crystal; space group; method; compression modulus [GPa]
Y2NiRuZn; Imm2, No. 44; r2SCAN meta-GGA; 101
In6Se7; P21/m, No. 11; r2SCAN+rVV10; 42
Ba2GeS3F2; Pnma; r2SCAN meta-GGA; 46
Ba2Pd6GaSi; C2/m, No. 12; r2SCAN meta-GGA; 85